C7H17NaO10 (P21); r2SCAN+rVV10; bulk modulus divided by modulus of rigidity 2.43; longitudinal wave speed c_L 4.73 km/s; transverse sound velocity 2.44 km/s; average sound velocity 2.73 km/s; θ_Debye 406 K; theoretical minimum κ_L 1.3 W m-1 K-1
Nb2S3 (C2/m); HSE; calculated band-gap energy 0.0 eV
SrCrCoP2 (I-4m2); r²SCAN; bulk elastic modulus 68 GPa
NiCo2F6 (P42/mnm); r2SCAN+U; maximum spin moment within an atomic sphere 2.64 μ_B; average spin splitting in the highest 1 eV of occupied states 0.032 eV; mean spin-splitting energy over the first 1 eV of the unoccupied bands 0.024 eV; ΔE (lowest non-altermagnetic order minus lowest altermagnetic order) 2.6 meV per magnetic atom
CaAu4Al2 (I4/mmm); r²SCAN; elastic modulus c11 169 GPa; elastic modulus c12 113 GPa; elastic modulus c13 64.4 GPa; elastic modulus c33 210 GPa; elastic modulus c44 19.6 GPa; elastic modulus c66 25.6 GPa
RaMn2Sb2 (I4/mmm); r2SCAN+rVV10; magnetic moment 0.0 Bohr magnetons per atom
Cd2Mn(PO4)2 (P-1); r2SCAN+U; electron DOS effective mass 0.28 mₑ; conduction band effective density of states N_c at 300 K 3.7e+18 cm^-3; gap to the next-higher conduction band in the same spin channel 2.29 eV; separation between the spin-up and spin-down conduction band minima 0.09 eV; m_h 7.6 mₑ; density-of-states mass m_d* for holes 7.2 mₑ
Li2Mn3RhO8 (C2/m); r2SCAN+U; N_V (300 K) 5.9e+19 cm^-3; energy separation to the next valence band of the same spin 0.94 eV; energy separation between the spin-up and spin-down valence-band maxima 0.68 eV